{"compound": "Zr3Ti3Ge2Si", "space_group": "P31m", "system": "Bi substituting for Ge, 1 in 12", "method": "HSE03", "near-Fermi-level density of states (DOS, window half-width ≈ 0.4 eV) [states/eV per atom]": 0.492}
{"compound": "cubic Ti6Sn2O", "space_group": "Fm-3m, no. 225", "method": "SevenNet-l3i5 (machine-learned potential)", "formation enthalpy [eV per atom]": -0.97}
{"compound": "tetragonal silver(II) sulfate(100)", "space_group": "I-4, no. 82", "system": "5.9 Å film", "method": "HSEsol", "workfunction [eV]": 7.98}
{"compound": "Cu2CdSnS4", "space_group": "Pmn21", "system": "P substituting for S (site 1 of 3), 1 in 16", "method": "SevenNet-l3i5 (machine-learned potential)", "energy of substitution [eV]": 0.99}
{"compound": "orthorhombic ScZnCrO4", "space_group": "Imma, no. 74", "system": "point defect Zn_{Sc}^{0}, 28-atom cell, from the pure elements", "method": "r²SCAN+rVV10", "E_form [eV]": 6.45}
{"compound": "monoclinic MgIn2(001)", "space_group": "C2/c, no. 15", "system": "20.6 Å film", "method": "vdW-DF3-opt2", "workfunction [eV]": 4.03}
{"compound": "delafossite PdCoO2", "system": "point defect Mn_{Co}, 1 in 7", "method": "OFR2", "near-Fermi-level density of states (DOS, window half-width ≈ 0.4 eV) [states/eV per atom]": 0.361, "spin polarization near EF [%]": -11.50, "total magnetization of the cell [Bohr magnetons]": 2.505, "largest local magnetic moment (spin contribution) [Bohr magnetons]": 2.646}
{"compound": "trigonal Hf2SnS5Se", "space_group": "P3m1, no. 156", "system": "point defect Te_{Se}, 1 in 4", "method": "HSE06+D3(BJ)", "calculated largest energy gap near the Fermi level [eV]": 0.754, "calculated E_LUMO − E_HOMO [eV]": 0.754}